First-principles data

r²SCAN run on amorphous In-Zn oxide (In:Zn = 5:1), In atom (bonded to 6 O at 2.11 to 2.54 Å), defect-free, quenched sample 5 (remark: such values missed their lab check, which had only other elements; a learned potential made the glass) finished: nuclear quadrupole interaction constant C_Q(¹¹⁵In) = -253 MHz, EFG tensor asymmetry = 0.52